| Formula | Symmetry | System | Theory | Result |
|---|---|---|---|---|
| Sn4S5 | I4/m, #87 | - | r2SCAN+rVV10 | charge-current spin polarization Pj (majority spin positive) 0.00 %; Fermi velocity (RMS average) 5.43 10⁵ m/s; minimum plasma energy ħω_p over all directions 3.16 eV; resistivity–mean free path product 23.5 10⁻¹⁶ Ω m²; ρ × λ (best axis) 18.4 10⁻¹⁶ Ω m²; highest ρλ among the transport axes 27.4 10⁻¹⁶ Ω m² |
| LaRh3O6 | C2/m | temperature: 300 | Boltzmann equation in the hybrid HSE06 | average lattice thermal conductivity at room temperature from the Boltzmann transport equation (HSE06) 23.04 W m-1 K-1; lowest directional lattice thermal conductivity at room temperature from the Boltzmann transport equation with HSE06 7.73 W m-1 K-1; HSE06 Boltzmann-transport lattice thermal conductivity anisotropy (highest/lowest direction) at room temperature 4.70; HSE06-BTE average phonon linewidth normalized by frequency at room temperature 0.66 %; relative weight of the Wigner coherence term in κ_lat at room temperature (BTE with the HSE06 hybrid functional) 1.37 % |
| CuAu2TaTe4 | P42/n | - | DFT-r2SCAN | formation energy -0.1 eV atom⁻¹ |
| Al3Tc3Zr2Sc4 | P-3m1, #164 | - | DFT-r2SCAN | crystallographic density Dx 5.62 g/cm³; energy relative to competing phases 39 meV atom⁻¹; energy of cohesion 5.19 eV atom⁻¹; total density of states (TDOS) at EF 0.46 per eV per atom |
| ZrMg4N4 | P-1, #2 | - | DFT-r2SCAN | max. principal κL (300 K, BTE, r2SCAN) 8.08 W m-1 K-1; lattice heat conductivity over linear thermal expansivity (λ_lat/α) at room temperature with the r2SCAN functional 0.81 MW/m |
| Ga3NiLi2 | P-3m1, #164 | - | DFT-r2SCAN | shear modulus G 33 GPa; Young's modulus E 87 GPa |
| Ni3Mg2Ge | R-3m, #166 | - | r2SCAN+rVV10 | crystallographic density Dx 6.19 g/cm³; energy relative to competing phases -55 meV atom⁻¹; energy of cohesion 4.08 eV atom⁻¹; total density of states (TDOS) at EF 0.37 per eV per atom |
| ZnMg2SbAs | P3m1, #156 | temperature: 300, bands: hse06, carriers: electrons, doping: 19 | AMSET without the carriers' screening of phonons (r2SCAN's bands fitted to HSE06's, with spin-orbit coupling) | AMSET-calculated electron mobility μe at room temperature 248 cm²/Vs; second-best-axis μn at room temperature computed with AMSET 243 cm²/Vs; fraction of electron scattering due to polar phonons in the pure crystal at room temperature 93 %; Fröhlich scattering rate for electrons in the pristine material at room temperature 33.2 per ps; μe (n = 10¹⁹ cm⁻³, 300 K, AMSET) 196 cm²/Vs; electrical conductivity σ calculated with AMSET for 10¹⁹ cm⁻³ electron doping at room temperature 315 S/cm |